{"compound": "Ge2Si2IBr", "space_group": "P2/m", "system": "(001) surface", "method": "r2SCAN+rVV10", "γ_surf [J/m^2]": 0.13}
{"compound": "germanium monoselenide (1 3 0) surface", "space_group": "Cmc21", "method": "r2SCAN+D4", "γ_surf [J/m^2]": 0.24}
{"compound": "LaInSb2", "space_group": "Pnma", "system": "(111) surface", "method": "DFT-r2SCAN", "γ_surf [J/m^2]": 0.63}
{"compound": "half-Heusler TiNiSn", "space_group": "F-43m", "system": "(110) surface, no spin", "method": "DFT-r2SCAN", "γ_surf [J/m^2]": 2.03}
{"compound": "Pd2B2O5 (1 0 0) surface", "space_group": "Pmma", "method": "DFT-r2SCAN", "remark": "perhaps lowered by a distortion", "γ_surf [J/m^2]": 0.94}
{"compound": "NaSrAlTiO5 (1 0 0) surface", "space_group": "C2", "method": "DFT-r2SCAN", "γ_surf [J/m^2]": 1.15}
{"compound": "La3Ge4Si2N11", "space_group": "P4bm", "system": "(110) surface", "method": "DFT-r2SCAN", "γ_surf [J/m^2]": 1.81}
{"compound": "Sc7Sb9S24", "space_group": "P1", "system": "(010) surface", "method": "DFT-r2SCAN", "remark": "may be polar", "γ_surf [J/m^2]": 0.42}
{"compound": "Ti2WRe (2 1 1) surface", "space_group": "Fm-3m", "method": "DFT-PBEsol", "γ_surf [J/m^2]": 2.88}
{"compound": "LiNbTe2 (0001) surface", "space_group": "P63/mmc", "method": "DFT-r2SCAN", "γ_surf [J/m^2]": 0.39}
{"compound": "Ga7BN8 (0 1 0) surface", "space_group": "Cm", "method": "DFT-r2SCAN", "γ_surf [J/m^2]": 2.28}
{"compound": "Hg2Se (1 1 1) surface", "space_group": "Cmcm", "method": "r2SCAN+D4", "γ_surf [J/m^2]": 0.32}